1. amorphous In-Ga-Zn oxide (In:Ga:Zn = 3:1:1), Ga atom (bonded to 4 O; 3.75 Å from the defect) at an O vacancy holding two H (charge +2; as one H on metal and a hydroxyl; the missing O was bonded to 3 In and 1 Ga; nearest metals Ga at 1.7 Å, In at 2.3 Å, In at 2.6 Å, In at 2.9 Å and In at 3.3 Å): LAK on r2SCAN geometries (remark: such values missed their lab check; a learned potential made the glass) nuclear quadrupole coupling constant C_Q of ⁷¹Ga 14.5 MHz
2. gas-phase reaction MoOF4 + HOSiH2OSiH2OH → Mo(OSiH2OSiH2OH)(OH)F4, second reactant: a molecular model of a pair of neighbouring silanols; surface modeled: silica: ωB97M-V//ωB97X-D3(BJ) (ωB97X-V for some structures) Eckart tunnelling factor κ at 100 °C for the highest TS 3.9, Eckart tunnelling factor κ at 200 °C for the highest TS 2.2, Eckart tunnelling factor κ at 300 °C for the highest TS 1.7, Eckart tunnelling factor κ at 400 °C for the highest TS 1.5
3. Sc segregated at the Σ9 (114)[1-10] symmetric tilt grain boundary in bcc Mo, substituting for Mo 1.9 Å from the boundary plane, one solute atom per 0.84 nm²: r2SCAN meta-GGA (remark: this method missed its lab check) segregation energy from substitutional solution in bulk molybdenum (negative when the solute is bound) -0.10 eV
4. product-side complex on the gas-phase silylation pathway from WBr5 + Si2H6 to W(SiH3)Br4 + SiH3Br, doublet: PW6B95-D3(BJ)//ωB97X-D3(BJ) (remark: not checked against measurements; strong spin-orbit coupling is left out) ΔH(298 K) relative to separated reactants -46.1 kJ/mol
5. gas-phase ion-pair formation e⁻ + SnH2Et → SnHEt⁺ + H⁻ + e⁻: B2GP-PLYP-D3(BJ)//ωB97X-D3(BJ) (remark: not checked against measurements) thermochemical threshold at 0 K 9.25 eV
6. coherently strained Pt film on bare ZrN(100), 3 monolayers: r2SCAN+rVV10 work function 5.10 eV, d_min(first layer–N_sub) 2.06 angstrom, Bader atomic charge averaged over the first layer -0.32 e, abs(ms) per atom in the topmost layer, Hirshfeld partitioning 0.00 μ_B, εd − EF (top layer) -2.52 eV
7. clean (0001) facet of Ru, tricarbonyl(2,3-dimethylbutadiene)ruthenium adsorbed on a full inhibitor layer of butanal (bound by butanal → C4H7O* + ½ H2; 3.8 per nm²), 1.57 nm² cell, gas at 10 Pa: transition-state theory on rev-vdW-DF2//r2SCAN+rVV10 (remark: not checked against measurements; with estimated vibrations) log₁₀ of the equilibrium fractional surface coverage of the undissociated molecule at 250 °C, reactions excluded -10.6
8. amorphous phase of In-Ga-Zn-O with 4:2:3 cation stoichiometry, O atom (bonded to 1 In and 2 Ga; 3.12 Å from the defect) at interstitial H (charge -1; as H on metal; nearest metals Zn at 1.7 Å, In at 2.0 Å, Zn at 2.4 Å, Ga at 3.2 Å and In at 3.2 Å): r2SCAN meta-GGA (remark: not checked against measurements; a learned potential made the glass; usually not the lowest form at this charge; without the cell's charged background, about 0.2 eV higher per unit of positive charge; with the core hole its sign may differ) initial-state O 1s core-level shift (CLS) from the mean O binding energy in the defect-free film 0.30 eV, change in the atom's initial-state O 1s binding energy on introducing the defect 0.09 eV
9. amorphous In-Ga oxide (In:Ga = 3:1), Ga atom (bonded to 4 O; 2.95 Å from the defect) at interstitial H (charge +1; as a hydroxyl; nearest metals Ga at 2.5 Å, In at 2.7 Å, Ga at 2.9 Å, Ga at 3.2 Å and In at 3.2 Å): r2SCAN meta-GGA (remark: not checked against measurements; a learned potential made the glass; without the cell's charged background, about 0.2 eV higher per unit of positive charge; with the core hole its sign may differ) initial-state Ga 1s core-level shift (CLS) from the mean Ga binding energy in the defect-free film -0.12 eV, change in the atom's initial-state Ga 1s binding energy on introducing the defect 0.12 eV
10. NH2/NH-terminated amorphous Si3N4 (4.3 NH2/nm², 4.3 NH/nm²), Mo(CO)6 adsorbed on a full inhibitor layer of acetic acid (bound by AcOH + NH2* → C2H3O2* + NH3; 4.3 per nm²), less one molecule per cell,, 1.16 nm² cell: transition-state theory on HSE06-D3(BJ)//r2SCAN+rVV10 (remark: not checked against measurements; one patch of a glass that a learned potential made; the slab has a lower form; with estimated vibrations) activation energy of non-dissociative desorption at 250 °C (Arrhenius) 0.54 eV, log10(k_des/s⁻¹) for molecular desorption at 150 °C 10.0, log10(k_des/s⁻¹) for molecular desorption at 250 °C 11.2, log10(k_des/s⁻¹) for molecular desorption at 350 °C 12.1
11. dissociative (e,2e) reaction of gas-phase ZnS leading to S⁺ and atomic Zn: CCSD(T)//ωB97X-D3(BJ) (remark: not checked against measurements) thermochemical threshold at 0 K 11.66 eV
12. post-reaction complex for the gas-phase ligand metathesis MoO2I2 + Zn(C2H5)2 → MoO2(C2H5)I + Zn(C2H5)I, singlet: r2SCAN-D4//ωB97X-D3(BJ) (remark: not checked against measurements) ΔH(298 K) relative to separated reactants -95.8 kJ/mol
13. cubic indium sesquioxide, gallium substituting for indium (GaIn), on the In site with 6 O neighbours at a mean 2.18 Å, net spin 1 μB at charge +1 and 0 μB at charge 0: DD-r2SCAN configuration coordinate displacement ΔQ for the +1/0 transition 3.18 amu^½ Å, maximum atomic displacement between charge states +1 and 0 0.24 angstrom
14. dissociation of GeCl4 into GeCl3 and Cl in the gas phase: r2SCAN-D4//ωB97X-D3(BJ) (remark: not checked against measurements) energy required to break the bond at T = 0 K 3.68 eV
15. single Cu atom on freestanding monolayer 1H-MoSe2 with one Mo and three adjacent Se atoms removed from the upper face, where it lands from above, in a periodic sheet of 77 atoms: HSE06+rVV10 on r2SCAN+rVV10 geometries energy of the highest occupied state referenced to the atom-side vacuum level -5.57 eV, absolute LUMO level on the vacuum scale, atom side -4.86 eV
16. a free-standing (101) film of 8 cation layers cut from polar orthorhombic (Pca21) ZrO2, polar axis c, with 1 × (OH⁻ added on the positive face and H⁺ added on the negative face) per 37 Å² cell: HSE06 on r2SCAN+rVV10 geometries (remark: this method missed its lab check; sensitive to the arrangement of H; the k-mesh can miss a band edge) ionisation energy from the bulk band edge (polarisation's positive face) 6.94 eV, ionization energy (IE) from the bulk VBM at the face with negative polarization charge 6.82 eV
17. Ba2Bi3 [Immm], r2SCAN structure, axes a < b < c: r2SCAN+SOC (remark: without dispersion, so weakly bound layers or chains may lie too far apart) Sharvin conductance per unit area through the (001) plane 0.0562 ×10¹⁵ S/m², Sharvin conductance per unit area through the (100) plane 0.171 ×10¹⁵ S/m², Sharvin conductance per unit area through the (010) plane 0.408 ×10¹⁵ S/m², Sharvin conductance per unit area through the (110) plane 0.270 ×10¹⁵ S/m², Sharvin conductance per unit area through the (101) plane 0.160 ×10¹⁵ S/m², Sharvin conductance per unit area through the (011) plane 0.328 ×10¹⁵ S/m²
18. SiH(CH3)3* dissociation to Si(CH3)3* + H* on F/Ir(111) with 11.6 F atoms/nm², 1.03 nm² cell: harmonic transition-state theory on rev-vdW-DF2 (remark: this method missed its lab check on clean surfaces' barriers; any barrier to entering the layer is left out; may be too fast, as any rise to the separated fragments isn't counted) log10(reaction probability per collision from the gas) at 300 °C, site blocking by the layer ignored 0.0
19. polar Pca2₁ phase of ZrO2 with 6.25 cat.% Sc and compensating vacancies on 1.56% of O sites, (001) film at -1% biaxial strain, one quasi-random Zr30Sc2O63 cell, uniform polarization reversal with the polar and spacer layers swapping roles: DFT (PBEsol) (remark: not checked against measurements) polarisation switching barrier 36.2 meV per formula unit, energy difference between the reversed and initial states at fixed dopant positions 15.5 meV per formula unit, c-axis spontaneous polarization, half the polarization change on switching 52.7 μC/cm²
20. amorphous Al2O3 with 7.2×10¹⁴ OH/cm², reaction Mo(CO)6 → Mo(CO)5* + CO at a full inhibitor layer of 2,2,6,6-tetramethyl-3,5-heptanedione (enol) (bound by Hthd + OH* → C11H19O2* + H2O; 1.8 per nm²), 1.11 nm² cell: optB88-vdW//r2SCAN+rVV10 (remark: not checked against measurements; a structure isn't fully relaxed; from a constrained structure, not a true saddle; one patch of a glass that a learned potential made; the slab has a lower form) ETS − E(separated reactants) 4.22 eV, reaction barrier from the adsorbed state 4.77 eV
21. amorphous Ta2O5 with 4.7×10¹⁴ OH/cm², reaction MoCl5 → MoCl4* + Cl* at a full inhibitor layer of acetylacetone (enol) (bound by Hacac + OH* → C5H7O2* + H2O; 3.1 per nm²), 1.27 nm² cell, gas at 10 Pa: transition-state theory on optB88-vdW//r2SCAN+rVV10 (remark: not checked against measurements; a product has no bond to the surface, and might desorb; a surface atom is drawn up, over an unknown barrier; from a constrained structure, not a true saddle; one patch of a glass that a learned potential made; other bonds change too; the product can fall back, so it assumes a further step that takes 1 s; the slab has a lower form; with estimated vibrations) log10(net TOF / s⁻¹) at 250 °C, without competing reactions 3.9, log10(net TOF / s⁻¹) at 400 °C, without competing reactions 3.2, log10(net TOF / s⁻¹) at 550 °C, without competing reactions 1.1
22. TiN [Fm-3m], free-standing 0.57 nm diameter [110] nanowire, 8 atoms per repeat, as Ti4N4, 300 K, current along the wire: r2SCAN meta-GGA (remark: not checked against measurements; magnetic here, unlike the bulk, perhaps spuriously) ballistic quantum conductance at ΔEF = -0.2 eV 2.58 G₀, ballistic quantum conductance at ΔEF = -0.1 eV 2.81 G₀, ballistic quantum conductance at ΔEF = +0.1 eV 1.03 G₀, ballistic quantum conductance at ΔEF = +0.2 eV 1.01 G₀
23. hydrogen-covered (100) face of Si0.5Ge0.5 (2×1 phase, one H bound to each dimer atom), band of the Ge-H stretch of GeH bonded to Ge and two Si (2 modes per cell), 1.2 nm² cell: r2SCAN+rVV10 (remark: one random arrangement of the alloy) average length of the bonds undergoing the stretching vibration 1.540 angstrom, Cartesian spring constant between the bonded atoms along the internuclear axis 15.0 eV/Å²
24. amorphous SiO2 with 4.1 OH per nm², thiophene adsorbed, 1.45 nm² cell: r2SCAN+rVV10 (remark: not checked against measurements; one patch of a glass that a learned potential made; the reference surface relaxed to a lower form; the slab has a lower form) adsorption energy of the intact molecule, negative when bound -0.69 eV
25. calcium disilicide [R-3m], calcium self-interstitial (Ca_i): r2SCAN + dilute-defect thermodynamics (remark: not checked against measurements) effective E_f of the defect in stoichiometric material at low T 4.09 eV
26. neutral Ne atom interacting with a neutral Sr atom in vacuum, lowest electronic state found, relative to the separate atoms: scalar-relativistic LDA (remark: not checked against measurements) E_int at R = 0.2 Å 7304.6 eV, E_int at R = 0.25 Å 4598.7 eV, E_int at R = 0.3 Å 3014.0 eV, E_int at R = 0.35 Å 2052.0 eV, E_int at R = 0.4 Å 1450.2 eV, E_int at R = 0.45 Å 1060.6 eV
27. amorphous InGaZnO4 of low density (5.53 g/cm³), O atom (bonded to 1 In, 1 Ga and 1 Zn; to 1 In, 1 Ga and 2 Zn without the defect; 1.90 Å from the defect) at an O vacancy (charge +2; the missing O was bonded to 1 In, 2 Ga and 1 Zn; nearest metals In at 2.4 Å, Ga at 2.5 Å, Zn at 2.5 Å, Ga at 2.7 Å and Ga at 3.3 Å): LAK on r2SCAN geometries (remark: such values missed their lab check; a learned potential made the glass) ¹⁷O C_Q 4.26 MHz
28. hydrogen interstitial (H_i) in a-In-Ga-Zn-O with In:Ga:Zn = 1:2:1, 171-atom sample no. 6, Fermi level at the conduction band minimum, against ½H2: HSE06 hybrid DFT (remark: a learned potential made the glass; the activation energy is too high, to judge by measurements) formation plus migration energy for long-range diffusion, from the lowest-energy site, charge state +1 0.51 eV
29. amorphous phase of In-Ga-Zn-O with 2:1:1 cation stoichiometry, O atom (bonded to 3 In; 3.80 Å from the defect) at an O vacancy holding two H (charge +2; as one H on metal and a hydroxyl; the missing O was bonded to 2 In and 2 Zn; nearest metals Zn at 1.9 Å, In at 2.2 Å, In at 2.2 Å, Zn at 2.6 Å and Zn at 3.5 Å): r2SCAN meta-GGA (remark: such values missed their lab check; a learned potential made the glass) ¹⁷O C_Q 4.60 MHz, EFG asymmetry parameter η 0.73
30. Pt vacancy on Al-terminated fluorite PtAl2(111), ideal cut, lowest-energy termination: RPBE (remark: not checked against measurements) effective formation energy for the stoichiometric composition of the bulk at 300 °C, relative to that bulk 1.45 eV
31. amorphous indium zinc oxide with an atomic In:Zn ratio of 5:1, O atom (bonded to 4 In at 2.11 to 2.25 Å), defect-free, quenched sample 2: r2SCAN meta-GGA (remark: such values missed their lab check; a learned potential made the glass) ¹⁷O C_Q 1.46 MHz, EFG asymmetry parameter η 0.58
32. gaseous MoCl4(OMe), name: tetrachloro(methoxo)molybdenum: ωB97X-D3(BJ) highest Hirshfeld atomic spin density on any Cl atom 0.07, Hirshfeld spin density on the methoxy group -0.02